{"formula": "dehydrated amorphous SiO2 with 1.4 free OH groups per nm² and strained, exposed Si atoms", "case": "bis(ethylcyclopentadienyl)ruthenium adsorbed on a full inhibitor layer of aniline (bound by aniline → C6H6N* + H*; 1.4 per nm²), less one molecule per cell,, 10 Pa gas pressure, 1.45 nm² cell", "xc": "transition-state theory on HSE06-D3(BJ)//r²SCAN+rVV10", "remark": "not checked against measurements; crowded by its periodic images; one patch of a glass that a learned potential made; the slab has a lower form; with estimated vibrations", "log10 of the equilibrium fractional coverage by the intact molecule at 250 °C, ignoring reactions": -3.3}
{"formula": "non-crystalline HfO2 with 6.7 surface OH groups per square nanometer", "case": "HfCl4 adsorbed on a full inhibitor layer of 1-hexyne (bound by BuCCH + OH* → C6H9* + H2O; 5.0 per nm²), less one molecule per cell,, 10 Pa gas pressure, 1.19 nm² cell", "xc": "transition-state theory on r²SCAN+rVV10", "remark": "not checked against measurements; it binds more strongly between the inhibitors; one patch of a glass that a learned potential made; rates may be too high at low temperature; with estimated vibrations", "log10 of the equilibrium fractional coverage by the intact molecule at 250 °C, ignoring reactions": -7.7}
{"formula": "bare ruthenium(0001)", "case": "reaction Ru(acac)3 → C15H20O6Ru* + H* (by C-H scission; Ru(acac)3 = tris(acetylacetonato)ruthenium) at a full inhibitor layer of butanethiol (bound by BuSH → C4H9S* + ½ H2; 5.7 per nm²), less one molecule per cell,, slab cell with a surface area of 1.57 nm²", "xc": "rev-vdW-DF2//r²SCAN+rVV10", "remark": "not checked against measurements; a product has no bond to the surface, and might desorb", "reaction energy with the products still adsorbed, referenced to the separated reactants [eV]": 0.01}
{"formula": "bare tungsten(110)", "case": "AlCl3 adsorbed on a full inhibitor layer of butanethiol (bound by BuSH → C4H9S* + ½ H2; 6.1 per nm²), 10 Pa gas pressure, 1.48 nm² cell", "xc": "transition-state theory on r²SCAN+rVV10", "remark": "not checked against measurements; with estimated vibrations", "log10 of the equilibrium fractional coverage by the intact molecule at 250 °C, ignoring reactions": -8.7}
{"formula": "TiN(100) (clean surface)", "case": "reaction Mo(CO)6 → Mo(CO)5* + CO* at a full inhibitor layer of ethanol (bound by EtOH → C2H5O* + ½ H2; 6.7 per nm²), slab cell with a surface area of 1.78 nm²", "xc": "r²SCAN+rVV10", "remark": "not checked against measurements", "reaction energy with the products still adsorbed, referenced to the separated reactants [eV]": 0.40}
{"formula": "bare copper(111)", "case": "reaction AlH3(NMe3) → AlH3* + NMe3* (AlH3(NMe3) = trihydrido(trimethylamine)aluminium) at a full inhibitor layer of butanethiol (bound by BuSH → C4H9S* + ½ H2; 6.1 per nm²), 10 Pa gas pressure, 1.48 nm² cell", "xc": "transition-state theory on optB88-vdW//r²SCAN+rVV10", "remark": "not checked against measurements; a higher saddle may lie on the way; an unconfirmed saddle; includes a rearrangement of the surface; other bonds change too; the inhibitors move aside, over an unknown barrier; with estimated vibrations", "Arrhenius parameter E_a for the rate constant from the adsorbed state at 250 °C [eV]": 2.43, "log10 of the rate constant from the adsorbed state in s⁻¹ at 250 °C": -11.1, "log10 of the backward rate constant (s⁻¹) at 250 °C": -10.4, "log10 of the reaction probability per impingement at T = 250 °C": -24.8}